As measured, undoped MnO (Fm-3m) has a band gap of 3.7 eV. r2SCAN meta-GGA predicts that a neutral missing Mn atom in MnO in R$\bar{3}$m (biaxially strained by -3.6% in the (0001) plane, cell of 28 atoms) has a theoretical largest energy gap near the Fermi level of 1.553 eV and a theoretical highest occupied to lowest unoccupied eigenvalue gap of 0.000 eV. Measurements on CoSi (P213) find a = 4.447 Å (FeSi type (B20), X-ray diffraction) and a density of 6.592 g/cm³ (FeSi type, X-ray). r2SCAN meta-GGA gives B20 CoSi in P213 a lattice parameter a of 4.383 Å, a mass density of 6.864 g/cc, an avg. NN distance r$_{NN}$ of 2.293 Å and a mean bond length at the Si site for 13-fold coordination of 2.516 Å. rev-vdW-DF2 gives the (0001) surface of La$_2$Pd$_6$Zn in P$\bar{3}$m1 (t$_{film}$ = 11.7 Å) (remark: doubtful: it includes the strain energy of another functional's geometry) a surface energy per unit area of 1.2 J/m^2. r2SCAN meta-GGA gives CaMgGe$_4$O$_{10}$ in Pmc2$_1$ a formation energy of -2.2 eV per atom. HSE06 hybrid DFT predicts that the (100) surface of LaPdSb$_2$ in P4/nmm (t$_{film}$ = 6.7 Å) has a DOS within ~0.2 eV of E$_F$ of 0.578 states/eV per atom. DFT-LDA gives the (0001) surface of hexagonal YH$_3$O$_3$ (t$_{film}$ = 8.7 Å) a surface energy per unit area of 1.0 J/m^2. vdW-DF-cx gives a (100)-oriented film of AuCu$_2$Zn (t ≈ 8 Å, outermost Au atoms replaced with Ag) (remark: doubtful) a DOS within ~0.2 eV of E$_F$ of 0.293 states/eV per atom. HSEsol gives the (110) surface of Sn$_5$Te$_6$ in C2/m (t$_{film}$ = 12.4 Å) a theoretical E$_g$ of 0.0 eV. DFT (PBEsol) predicts that a (100) film of MoCo2Pt (about 7 Å thick, with Ni for the outermost Co) has a work function Φ of 5.0 eV. DFT (PBEsol) predicts that CoNi$_3$Cu$_2$ in Pmn2$_1$ has a bulk modulus B of 207 GPa. r2SCAN meta-GGA gives Ti3Bi in I4/mcm a DOS within ~0.4 eV of E$_F$ of 0.997 states/eV per atom. HSE06 hybrid DFT predicts that the (010) surface of HfTiBi in Pnma (t$_{film}$ = 7.6 Å) (remark: doubtful: it includes the strain energy of another functional's geometry) has a surface energy per unit area of 1.7 J/m^2. DFT (PBEsol) predicts that a neutral Mn vacancy (10-fold site) in YMn₈Fe₄ in I4/mmm (26-site supercell) (remark: doubtful: it relaxed to a cell whose proportions differ from the given one's by over 8%) has a DOS within ~0.4 eV of E$_F$ of 1.220 states/eV per atom, a DOS spin polarization near E$_F$ of -2.65 %, a total spin magnetic moment of the cell of 6.232 μB and a maximum local spin moment of 1.869 μB. HISS gives Al replacing In (site 4 of 4) in CdIn$_4$P$_4$S in R3m (sublattice concentration 1/16) a theoretical largest energy gap near the Fermi level of 1.856 eV and a theoretical highest occupied to lowest unoccupied eigenvalue gap of 1.856 eV. r2SCAN meta-GGA gives the (11-20) surface of Ag3Cu in R-3m (5.6 Å film) a work function Φ of 4.1 eV. r2SCAN meta-GGA predicts that a neutral Mg vacancy (next to 4 Se and 2 Te) in Mg2Pb2Se3Te in P1 (32-atom cell) has a mean outward relaxation of the nearest neighbours around the defect of 0.137 Å and a maximum atomic displacement in the host lattice of 0.395 Å. EAM (force field) predicts that Co$_7$Cu$_3$ in P3m1 has a Hill shear modulus of 61.97 GPa, a Hill-averaged Young's modulus of 164.5 GPa, a C$_{11}$ of 245.6 GPa, a C$_{12}$ of 135.6 GPa, a C$_{13}$ of 91.83 GPa and a C$_{33}$ of 299.4 GPa. HSE06 hybrid DFT gives N replacing O (site 1 of 7) in Al$_2$Ti$_2$GeO$_9$ in C2/m (sublattice concentration 1/18) a substitution energy E$_{sub}$ of 4.8 eV. r2SCAN meta-GGA gives the (110) surface of MnFe$_4$Al$_3$ in P4/mmm (t$_{film}$ = 4.0 Å) a net magnetization of 1.8 μ_B/atom. MACE-MPA-0 (machine-learned potential) gives the (100) surface of Mg2Cd3Te5 in Imm2 (4.6 Å film) a surface energy per unit area of 0.2 J/m^2. mBEEF predicts that Li replacing As in CdAs$_2$ in I4$_1$22 (sublattice concentration 1/16) (remark: doubtful: it includes the strain energy of another functional's geometry) has a substitution energy E$_{sub}$ of 1.1 eV. MACE-MPA-0 (machine-learned potential) gives ordered ZrCuAl$_{0.25}$Ga$_{0.75}$ in P$\bar{4}$3m a Hill shear modulus of 46.36 GPa, a Hill-averaged Young's modulus of 119.7 GPa, a C$_{11}$ of 163.9 GPa, a C$_{12}$ of 60.96 GPa, a C$_{44}$ of 43.21 GPa and a highest phonon frequency at q = 0 for the cell used in the calculation of 247.8 1/cm. MACE-MPA-0 (machine-learned potential) predicts that W replacing Ti (next to 4 Co, 1 Ir and 9 Ti) in Ti$_4$IrCo in P4/mmm (sublattice concentration 1/16) has a substitution energy E$_{sub}$ of 0.7 eV. DFT-LDA predicts that a neutral missing Mg atom in Mg$_2$NiIn$_8$ in P4/mmm (supercell size: 33 atoms) has a DOS within ~0.4 eV of E$_F$ of 0.418 states/eV per atom.